First-principles data

1. bare TiN(100) surface, ordered monolayer of the thiol C18H38S (R-SH → RS* + ½ H2, R = octadecyl), grafting density 3.2 molecules/nm², 2 per simulation cell: rev-vdW-DF2 (remark: not checked against measurements) reaction energy per molecule (from the uncoated surface and the gas, negative if favourable) -2.64 eV, reaction energy per area (from the uncoated surface and the gas, negative if favourable) -8.4 eV/nm², work function of the uncoated surface 3.19 eV
2. CH3I adsorbed on Si-terminated C49-TiSi2(021) (axes a < c < b): rev-vdW-DF2 (remark: this method missed its lab check) adsorption energy (negative if bound) -0.55 eV, formation energy (against CH4(g), HI(g) and H2(g)) 0.11 eV
3. AlN (aluminum nitride), antisite Al on the N sublattice (Al_N), charge +3, spin 1/2, about C1 symmetry, nucleus: Al with 2 N at 2.00 to 2.08 Å and 4 Al at 2.31 to 2.61 Å, part of the defect and with the most spin: HSE06 (remark: this charge is never the stable one; the isotropic part lacks core polarization) principal ²⁷Al hyperfine value (smallest in size) 77.9 MHz, principal ²⁷Al hyperfine value (middle in size) 83.8 MHz, principal ²⁷Al hyperfine value (largest in size) 244 MHz
4. zinc-blende AlAs (F-43m), Ru on Al's site: r2SCAN distance from the Ru atom to its nearest neighbour, As (charge +1) 2.40 Å, displacement of the Ru atom from the lattice site (charge +1) 0.06 Å, distance from the Ru atom to its nearest neighbour, As (charge 0) 2.41 Å, displacement of the Ru atom from the lattice site (charge 0) 0.06 Å
5. a-In-Zn-O (cation ratio In:Zn = 1:3), Zn atom (bonded to 4 O at 1.89 to 2.05 Å), no defects, quench #4: r²SCAN with semicore states (remark: such values missed their lab check; a learned potential made the glass) quadrupole coupling C_Q of ⁶⁷Zn 23.2 MHz
6. vacuum-separated HfO2 (-111) slab containing 6 cation layers and constructed from the monoclinic structure (space group P21/c), 1 substitutional Be (Hf site, central layers) and 1 V_O per 44 Å² supercell, clean slab: r²SCAN+rVV10 (remark: not checked against measurements) mean effective coordination number of Be 3.0, mean bond length of Be 1.564 Å, mean Bader charge of Be 1.73 e, shortest distance from Be to O vacancy 2.66 Å, mean change in the bond vectors far from the dopants 0.02 Å
7. the gas-phase dissociative electron attachment e⁻ + HfCp2(OH) → HfCp2 + OH⁻: PBE0-D3(BJ)//ωB97X-D3(BJ) (remark: not checked against measurements; a ground state's spin is unsure) thermochemical threshold energy at 0 K 3.76 eV
8. Sr2Pd (Pnma), r2SCAN structure, axes b < a < c: r²SCAN + SOC ballistic conductance per area (across the (001) plane) 0.186 ×10¹⁵ S/m², ballistic conductance per area (across the (100) plane) 0.169 ×10¹⁵ S/m², ballistic conductance per area (across the (010) plane) 0.153 ×10¹⁵ S/m², ballistic conductance per area (across the (110) plane) 0.163 ×10¹⁵ S/m², ballistic conductance per area (across the (101) plane) 0.179 ×10¹⁵ S/m², ballistic conductance per area (across the (011) plane) 0.166 ×10¹⁵ S/m²
9. a 6-atom Cu cluster on bare Ge(100), with buckled dimers (p(2×2)), lowest flat-lying form: r²SCAN+rVV10 shortest Cu-Cu distance within the cluster 2.39 Å, shortest distance to a surface Ge atom 2.40 Å, net Bader charge on the cluster 0.26 e, net Hirshfeld spin moment on the cluster 0.0 μB, adhesion energy against the free cluster frozen in this shape (positive if bound) 10.19 eV
10. C2H2* on Mo(110): detailed balance with unit sticking on optB88-vdW//rev-vdW-DF2 (remark: the same calculation in rev-vdW-DF2 missed its lab check on binding energies) log10 of the desorption rate constant in s⁻¹ (200 °C) -24.9, log10 of the desorption rate constant in s⁻¹ (300 °C) -17.6, log10 of the desorption rate constant in s⁻¹ (400 °C) -12.5
11. w-Al0.83Sc0.17N:Lu with Lu at 2.08% of cation sites, 0 GPa, Al39Sc8LuN48 quasirandom supercell, single configuration: HSE06 (remark: this method missed its lab check) calculated band gap (counting any defect levels) 5.1 eV
12. amorphous phase of In-Ga-Zn-O with 2:2:1 cation stoichiometry, O atom (of a hydroxyl; neighbours Zn at 1.99 Å (which has 4 O), In at 2.12 Å (6 O), In at 2.55 Å (6 O); H at 0.985 Å; 0.98 Å from the defect) at interstitial H (charge +1; as a hydroxyl; nearest metals Zn at 2.5 Å, Zn at 2.7 Å, Ga at 2.8 Å, In at 2.8 Å and In at 2.9 Å): r2SCAN (remark: not checked against measurements; a learned potential made the glass; without the cell's charged background, about 0.2 eV higher per unit of positive charge; with the core hole its sign may differ) initial-state O 1s binding-energy shift (relative to its element's mean in the defect-free film) 0.68 eV, initial-state O 1s binding-energy shift (relative to the same atom without the defect) 1.59 eV
13. Mo(O)H + O⁻ channel of DEA to gaseous MoO2H: PBE0-D3(BJ)//ωB97X-D3(BJ) (remark: not checked against measurements) thermochemical threshold energy at 0 K 4.88 eV
14. N-covered Cu(110) at a coverage of 2.8 N atoms/nm², starting from the clean surface, reaction 1/2 N2(g) → N(surface), surface unit cell of 0.72 nm²: RPBE//r²SCAN+rVV10 (remark: r2SCAN+rVV10 missed its lab check) mean reaction energy (from zero up to this coverage) 1.32 eV, mean reaction energy (from 1.4 per nm² up to this coverage) 1.33 eV
15. CH2NC* → CH2* + CN* on Ni-terminated δ-Ni2Si(100) (lattice parameters b < a < c): RPBE//rev-vdW-DF2 activation barrier from the adsorbed reactant 0.82 eV
16. vacuum-separated Hf0.5Zr0.5O2 (-111) slab containing 6 cation layers and constructed from the monoclinic structure (space group P21/c), Hf and Zr in alternate planes, bare, doped with 1 Sr for Hf and 1 O vacancy per 44 Å² cell, dopants in the outermost cation layer: r²SCAN+rVV10 (remark: not checked against measurements) solution energy (taking up rock-salt SrO and giving off monoclinic HfO2) -0.908 eV per Sr, change on doping in the vacuum-level step (face near the dopants minus far face) -1.29 eV